First-principles data

When stannic selenite (Pa-3) is calculated with r2SCAN + spin-orbit coupling, the spin splitting of the valence band is 0.00 meV, the spin-splitting parameter α of the valence band is 0.00 eV Å, the spin-orbit-induced spin splitting in the conduction band is 0.00 meV and the conduction band spin splitting parameter αc is 0.00 eV Å.
We ran r2SCAN + spin-orbit coupling on CsBiSnTe3 (P2_1/m) and found that its spin splitting of the valence band is 0.00 meV, its spin-splitting parameter α of the valence band is 0.00 eV Å, its spin-orbit-induced spin splitting in the conduction band is 0.00 meV and its conduction band spin splitting parameter αc is 0.00 eV Å.